DFT results

- α-cristobalite SiO2(101) with 4.9 single silanols per nm², band of the Hf-N stretch of N bonded to two C and Hf (mixed with the rock of CH3 bonded to N; one mode per cell) at the reacting site before the step O-Hf(C5H5)(NMe2)2* → O-HfH(C5H5)(NMe2)* + MeN=CH2 (earlier: HfCp(NMe2)3 binds at O-H and loses NMe2 as HNMe2), 1.6 nm² cell: r2SCAN+rVV10 (remark: not checked against measurements) per-cell infrared absorption intensity for light polarized normal to the surface 0.1 km/mol
- otherwise H-covered Si(110), band of the bend of SiH bonded to three Si (the lower in wavenumber of 2 such; one mode per cell) at the reacting site before the step SiH3CH3(g) → SiH2CH3* + H* (at two bonded surface atoms (bare Si and bare Si)), 1.3 nm² cell: DFT (PBEsol) (remark: not checked against measurements; rough, from few k-points) infrared band strength per cell, summed over the two in-plane axes 70 km/mol